First-principles data

Crystal  Space group  System  Method  Remark  Result  measured
Pb2Sn2S3Se  R-3m  -  HSE06  -  theoretical bandgap energy 0.24 eV  -
Cd4SSeTe2  R3m  -  Stillinger-Weber (force field)  -  lowest ω_opt(Γ) (< 0 if imaginary) 41.74 cm⁻¹  -
ScHf3C2S2  P3m1  -  HSE06  -  cell volume per atom 14.9 Å³ per atom  -
Be2Br3I  P1  -  SevenNet-l3i5+D3(BJ) (machine-learned potential)  -  cell volume per atom 27.4 Å³ per atom  -
barium palladium zinc silicide (BaPdZn2Si)  I4mm  -  rVV10  -  electronic density of states near the Fermi level (within about 0.2 eV) 0.469 states/eV per atom  -
zinc tantalum vanadium oxide (ZnTaVO6)  P1  -  PBEsol  -  theoretical direct gap Eg,dir 2.600 eV  -
Sb4Se4TeS  P2/m  (001) biaxial strain, ε = -1.5%  r2SCAN+D3(BJ)  -  theoretical direct gap Eg,dir 0.283 eV  -
Pd8Au2AlIn intermetallic  P-1  -  r2SCAN  -  electronic density of states near the Fermi level (within about 0.4 eV) 0.528 states/eV per atom; highest zone-center phonon frequency of the computed cell 211.6 cm⁻¹; energy relative to the composition-weighted average of Pd4AuIn and Pd4AuAl in their C2/m forms 4.566 meV atom⁻¹  -
cadmium lanthanum vanadium oxide (CdLa2VO6)  R-3  -  PBEsol+U  -  magnetic moment 0.10 μB per atom  -
Th2NSbO  P3m1  -  r2SCAN  -  ΔEf -2.33 eV atom⁻¹  -
Ag2GeTe3  Cmc21  -  AM05  doubtful: the gap is so narrow that the bands may be crossed or inverted  theoretical bandgap energy 0.11 eV  Ag2GeTe3 (phase not stated): band gap 0.25 eV (existence of the compound disputed)
cubic antiperovskite Sr3SnO  -  -  LDA  -  cell volume per atom 25.6 Å³ per atom  -
Ga2SeS4  C2/m  -  LDA  -  ΔEf -0.52 eV atom⁻¹  -
Mg3ZnGe2O8  P-3m1  with the lattice vectors of Mg3ZnSi2O8  HSE06+BSE  -  binding energy of the lowest zero-momentum exciton 0.629 eV; 589 nm refractive index with excitonic contributions included 1.805  -
Ta5VCN2  P3m1  -  SCAN  -  cell volume per atom 12.9 Å³ per atom  -
Al8NP7  P-4m2  -  r2SCAN  -  lowest ω_opt(Γ) (< 0 if imaginary) 134.0 cm⁻¹; directionally averaged lattice thermal conductivity κL at 300 K 54.13 W/(m K); κL perpendicular to c at 300 K 54.49 W/(m K); lattice contribution to the c-axis thermal conductivity at 300 K 53.42 W/(m K); average κL at 300 K (isotopically pure) 54.14 W/(m K)  -